RPBE//rev-vdW-DF2 run on reaction Mo(C6H6)2* + O* → Mo(cyclo[CCHCHCHCHCH])(C6H6)* + OH* on Mo(110) precovered with 9.1 O per nm², surface cell area 1.75 nm² (remark: the barrier may be far too high, as the path may not begin at the reactant's lowest pose) finished: activation barrier from the separately adsorbed reactants = 1.56 eV